With GGA-PBEsol, we obtain for CoNiZn2 (P4/mmm) a net moment of 0.24 μB/atom.
Calculations on As1 Ca2 Mn4 N2 P1 (Amm2, orthorhombic) with AM05 (remark: not the ground state) yield a net moment of 0.42 μB/atom.
With SCAN+rVV10, we obtain for the calcium rhodium platinum oxide CaRhPtO₆ (P312, trigonal) a net moment of 0.33 μB/atom.
With MS-PBEl, we obtain for FeMn3Al2 (P4/mmm) a net moment of 1.77 μB/atom.
Calculations on the iron platinum nickel nitride FePtNi₂N (P4/mmm, tetragonal) with M06-SX (remark: not the ground state) yield a net moment of 0.00 μB/atom.
Calculations on the Fe-Co-Ni compound FeCoNi₂ (P4/mmm, tetragonal) (biaxial ε_∥ = -2%, (001) plane) with r2SCAN meta-GGA yield a net moment of 1.47 μB/atom.
Calculations on B2 NiMn (Pm-3m) (-1.6% uniaxial strain along [110]) with rSCAN yield a net moment of 2.37 μB/atom.
With r2SCAN-L, we obtain for the Co-Pt compound CoPt₂ (Immm, orthorhombic) (fixed RhPt₂ cell) a net moment of 0.89 μB/atom.
With r2SCAN meta-GGA, we obtain for the iron nickel magnesium nitride FeNi₂MgN (P4/mmm, tetragonal) a net moment of 0.56 μB/atom.
Experiment gives Ni3Ga (Pm-3m) a saturation moment per atom of 0.122 μB (doped with 1 at.% Fe; printed per Fe atom, magnetization). With mBEEF, we obtain for the Ni-Ga compound Ni₃Ga (Pm-3m, cubic) a net moment of 0.25 μB/atom.
Calculations on the cadmium cobalt oxide CdCo₃O₄ (P-4m2, tetragonal) with PBEsol+SOC (remark: not the ground state) yield a net moment of 1.11 μB/atom.
Calculations on the chromium selenide CrSe₂ (Pa-3, cubic) (fixed CrS₂ cell) with HISS yield a net moment of 0.69 μB/atom.
With r2SCAN+rVV10, we obtain for the calcium indium vanadium fluoride CaInVF₆ (P312, trigonal) (-0.75% strain applied along the [0001] axis) a net moment of 0.22 μB/atom.
Calculations on the Hf-Mn-Au compound HfMnAu₄ (P4/mmm, tetragonal) (pressurized to 4 GPa) with rSCAN yield a net moment of 0.69 μB/atom.
As measured, unstrained PtNi3 (Cu3Au type (L1_2), ordered, Pm-3m) has a saturation moment per atom of 0.38 μB (annealed, ordered; extrapolated to 0 K). Calculations on L12 PtNi₃ (Pm-3m, cubic) (biaxial ε_∥ = +1.5%, (001) plane) with DFT-LDA yield a net moment of 0.58 μB/atom.
With mTASK, we obtain for MnAl2Te4 (I-42m) a net moment of 0.00 μB/atom.